First-principles data

[optB88-vdW//r2SCAN+rVV10] amorphous Si2N2O (1.7 NH2/nm², 3.4 OH/nm², 3.4 NH/nm²), reaction N-H* + Si3H8 → N-SiH2(SiH3)* + SiH4, 1.18 nm² supercell (remark: r2SCAN+rVV10 missed its lab check on barriers; its edge-sharing tetrahedra may be unusually reactive; one patch of a glass that a learned potential made; the slab has a lower form): activation barrier (from the adsorbed state) = 1.68 eV, transition-state energy (relative to the separated reactants) = 0.96 eV
[r2SCAN+rVV10] pristine Ru(0001), reaction CF3COOH → O2CCF3* + H*, 1.01 nm² supercell (remark: this method missed its lab check on barriers): activation barrier (from the adsorbed state) = 0.66 eV, transition-state energy (relative to the separated reactants) = -0.74 eV
[optB88-vdW//r2SCAN+rVV10] β-phase Si3N4(0001) covered by 6.0 OH and 6.0 NH per nm², reaction O-H* + MoO2(acac)2 → O-MoO(OH)(acac)2* (MoO2(acac)2 = bis(acetylacetonato)dioxomolybdenum), 1.50 nm² supercell (remark: r2SCAN+rVV10 missed its lab check on barriers; a higher saddle may lie on the way; an unconfirmed saddle; the slab has a lower form): activation barrier (from the adsorbed state) = 1.29 eV, transition-state energy (relative to the separated reactants) = -0.26 eV
[rev-vdW-DF2//r2SCAN+rVV10] amorphous SiO2 with a surface OH concentration of 4.1 per nm², reaction O-H* + Si(nPr)(OMe)3 → O-Si(nPr)(OMe)2* + MeOH (first ligand exchange), 1.45 nm² surface cell (remark: r2SCAN+rVV10 missed its lab check on barriers; one patch of a glass that a learned potential made): activation barrier (from the adsorbed state) = 1.41 eV, transition-state energy (relative to the separated reactants) = 0.05 eV, reverse barrier (from the adsorbed products) = 1.37 eV, overall barrier (largest rise from any state to a later one, desorption included) = 1.41 eV
[rev-vdW-DF2//r2SCAN+rVV10] amorphous HfO2 with 6.7×10¹⁴ F atoms/cm², ligand transfer F* + SiHCl(CH3)2 → H* + SiFCl(CH3)2, which hands H to a top Hf atom (originally bonded to 5 F and 1 O), 1.19 nm² surface cell (remark: r2SCAN+rVV10 missed its lab check on barriers; a higher saddle may lie on the way; one patch of a glass that a learned potential made; the barrier may be largely the molecule's release from another site; the surface is metastable, as it has a lower form): activation barrier (from the adsorbed state) = 1.39 eV, transition-state energy (relative to the separated reactants) = 0.53 eV, reverse barrier (from the adsorbed products) = 0.05 eV, overall barrier (largest rise from any state to a later one, desorption included) = 1.60 eV
[rev-vdW-DF2//r2SCAN+rVV10] Cl-passivated Si(100)-2×1 with each dimer atom bonded to one Cl, reaction Cl* + B2H6 → H* + B2H5Cl, 1.18 nm² supercell (remark: r2SCAN+rVV10 missed its lab check on barriers): activation barrier (from the adsorbed state) = 1.77 eV, transition-state energy (relative to the separated reactants) = 1.60 eV
[HSE06-D3(BJ)//r2SCAN+rVV10] Si(001)-(2×1):Cl with a single P atom directly beneath the reaction site, reaction SiCl2(g) + Cl* → SiCl3* (insertion in a surface bond) at a surface Si atom, 2.36 nm² surface cell (remark: not checked against measurements; its electronic state is in doubt): activation barrier (from the start of the path) = 0.12 eV, transition-state energy (relative to the separated reactants) = -0.26 eV, reverse barrier = 1.30 eV, overall barrier (largest rise from any state to a later one) = 0.17 eV
[r2SCAN+rVV10] hydroxylated m-ZrO2(-111) surface (4.5 bridging OH/nm²), reaction Ru(tmm)(CO)3 → Ru(tmm)(CO)2* + CO (Ru(tmm)(CO)3 = tricarbonyl(trimethylenemethane)ruthenium), 1.33 nm² supercell (remark: this method missed its lab check on barriers): activation barrier (from the adsorbed state) = 1.48 eV, transition-state energy (relative to the separated reactants) = 0.70 eV
[r2SCAN+rVV10] bare W(110), reaction [C2H5O]* + MoCl5 → Cl* + [C2H5O]MoCl4 at a full inhibitor layer of ethanol (bound by EtOH → C2H5O* + ½ H2; 6.7 per nm²), 1.48 nm² cell (remark: not checked against measurements; a lower path may exist; from a constrained structure, not a true saddle; the adsorbed precursor is ionized, so this holds only at about one per cell): activation barrier (from the adsorbed state) = 1.25 eV
[r2SCAN+rVV10] Y2Si2O7 with an amorphous structure, reaction Si-O + H2O → Si-OH + H-O of one molecule with one Si-O bond, attack at Si 4-fold coordinated by O, leaving O linked to 2 Si and 1 Y at 128° and 139° to the reacting bond, one 1.7 Å bond chosen for low product energy (remark: barely checked against measurements; a learned potential made the glass; other bonds change too; probably about 0.2 eV too low, to judge by coupled cluster on molecules; the search is unsure in glasses with a metal; the highest of 3 saddles; the H passes by way of another atom; includes the molecule's move from another atom, where it may react more easily): activation barrier (from the molecule's lowest state beside the bond) = 1.51 eV
[r2SCAN+rVV10] Si(001)-(2×1):Cl surface, apart from the reacting sites, reaction C2H2(g) → C2H2* (addition to dangling bonds; one C atom bonds to each site) at the two atoms of one dimer (bare Ge and bare Ge), 2.36 nm² surface cell (remark: this method missed its lab check on barriers): activation barrier (from the adsorbed state) = 0.21 eV, transition-state energy (relative to the separated reactants) = -0.55 eV, reverse barrier = 1.75 eV
[rev-vdW-DF2//r2SCAN+rVV10] amorphous MoO3 with 4.1 × 10¹⁴ OH/cm² (model of Mo native oxide), reaction O-H* + HfCp2Cl2 → O-Hf(C5H5)2Cl* + HCl (HfCp2Cl2 = dichlorobis(cyclopentadienyl)hafnium), 1.46 nm² supercell (remark: r2SCAN+rVV10 missed its lab check on barriers; from a constrained structure, not a true saddle; one patch of a glass that a learned potential made): activation barrier (from the adsorbed state) = -0.07 eV, transition-state energy (relative to the separated reactants) = -0.93 eV
[HSE06-D3(BJ)//r2SCAN+rVV10] Ge(110) surface with its remaining dangling bonds terminated by H, reaction GeH3CH3(g) → GeH2CH3* + H* (dissociative adsorption) at two bonded surface atoms (bare Ge and bare Ge), 1.36 nm² surface cell (remark: r2SCAN+rVV10 missed its lab check on barriers): activation barrier (from the adsorbed state) = 0.79 eV, transition-state energy (relative to the separated reactants) = 0.20 eV, reverse barrier = 2.07 eV, overall barrier (largest rise from any state to a later one) = 0.79 eV
[r2SCAN+rVV10] RuAl(110) with 4.0 F per nm² on its terrace, etch step *AlF2 + *F → AlF3(g) (the Al is an adatom, and takes F from the terrace), 1.00 nm² cell (remark: not checked against measurements; r2SCAN+rVV10's magnetism here may be an artefact): activation barrier = 0.48 eV, reverse barrier (from the adsorbed products) = 0.57 eV, overall barrier (largest rise from any state to a later one, desorption included) = 1.79 eV
[r2SCAN+rVV10] amorphous InGaZnO4 with a surface OH concentration of 6.9 per nm², reaction O-WF5* + H2O → O-WF4(OH)* + HF (co-reactant's ligand exchange; following O-H* + WF6 → O-WF5* + HF; the grafted W is bonded to one O and one OH of the surface), 1.16 nm² surface cell (remark: this method missed its lab check on barriers; one patch of a glass that a learned potential made): activation barrier (from the adsorbed state) = 1.13 eV, transition-state energy (relative to the separated reactants) = 0.13 eV, reverse barrier (from the adsorbed products) = 0.60 eV
[rev-vdW-DF2 on r2SCAN+rVV10 geometries] amorphous AlN, reaction Al-N + H2 → Al-H + H-N of one molecule with one Al-N bond, at the bond with the lowest transition state found (remark: barely checked against measurements; a learned potential made the glass; probably about 0.2 eV too low, to judge by coupled cluster on molecules; the search is unsure in glasses with a metal; the molecule may have easier ways to react): activation barrier (from the molecule's lowest state beside the bond) = 0.40 eV
[RPBE//r2SCAN+rVV10] bare Cu(111), reaction BuNH2 → C4H10N* + H* (by C-H scission; BuNH2 = butylamine), 0.88 nm² cell (remark: r2SCAN+rVV10 missed its lab check on barriers): activation barrier (from the adsorbed state) = 1.24 eV, transition-state energy (relative to the separated reactants) = 1.31 eV
[rev-vdW-DF2//r2SCAN+rVV10] clean TiN(100), reaction Ru(EtCp)(dmpd) → Ru(EtCp)* + dmpd* (Ru(EtCp)(dmpd) = (2,4-dimethylpentadienyl)(ethylcyclopentadienyl)ruthenium) at a full inhibitor layer of acetic acid (bound by AcOH → C2H3O2* + ½ H2; 5.6 per nm²), 1.78 nm² supercell (remark: not checked against measurements; from a constrained structure, not a true saddle; its electronic state is in doubt): activation barrier (from the adsorbed state) = 7.48 eV
[r2SCAN+rVV10] 4H-SiC(0001) surface with one OH group bonded to each topmost Si, reaction O-H* + SiMe3(NMe2) → O-SiMe3* + HNMe2 (SiMe3(NMe2) = (dimethylamino)trimethylsilane), 0.98 nm² supercell (remark: this method missed its lab check on barriers; a higher saddle may lie on the way; on the hexagonally stacked one of this polytype's two terraces): activation barrier (from the adsorbed state) = 1.60 eV, transition-state energy (relative to the separated reactants) = 0.96 eV
[r2SCAN+rVV10] pristine Mo(110), reaction MoCl5 → MoCl4* + Cl* at a full inhibitor layer of methanesulfonic acid (bound by MeSO3H → CH3SO3* + ½ H2; 5.9 per nm²), less one molecule per cell,, 1.54 nm² supercell (remark: not checked against measurements; a higher saddle may lie on the way; an unconfirmed saddle; the adsorbed precursor is ionized, so this holds only at about one per cell; the reference layer relaxed to a lower form): activation barrier (from the adsorbed state) = 2.11 eV
[r2SCAN+rVV10] Nb(110) with 3.3×10¹⁴ Cl/cm² on its terrace, etch step *NbOCl + *Cl → NbOCl2(g) (the Nb is an adatom, and takes Cl from the terrace), 1.23 nm² surface cell (remark: not checked against measurements): activation barrier = 0.57 eV, reverse barrier (from an intermediate) = 0.22 eV
[rev-vdW-DF2 on r2SCAN+rVV10 geometries] a-SiCN:H with 39 at.% H (modeled as Si36N22C28H54), reaction Si-C + H2O → Si-OH + H-C of one molecule with one Si-C bond, at the bond with the lowest TS energy found (remark: barely checked against measurements; the glass is a bond-switching model; probably about 0.2 eV too low, to judge by coupled cluster on molecules): activation barrier (from the molecule's lowest state beside the bond) = 1.02 eV
[optB88-vdW//r2SCAN+rVV10] amorphous TiO2 with 4.1 OH per nm², carrying the product of O-H* + MoO2Cl2 → O-MoO2Cl* + HCl, reaction MoO2Cl* + H2 → MoHOCl(OH)*, 1.46 nm² cell (remark: not checked against measurements; one patch of a glass that a learned potential made; the precursor's own reaction is doubtful): activation barrier (from the adsorbed state) = 1.62 eV, transition-state energy (relative to the separated reactants) = 1.56 eV, reaction energy (from the separated reactants to the adsorbed products) = 0.24 eV
[rev-vdW-DF2//r2SCAN+rVV10] AlF3/α-AlF3(01-12) with one AlF3 unit added, ligand transfer F* + AlH(CH3)2 → H* + AlF(CH3)2, which hands H to the added Al atom (originally bonded to 5 F), 1.92 nm² surface cell (remark: r2SCAN+rVV10 missed its lab check on barriers; a lower path may exist; no saddle was found; the barrier may be largely the molecule's release from another site): activation barrier (from the adsorbed state) = 1.94 eV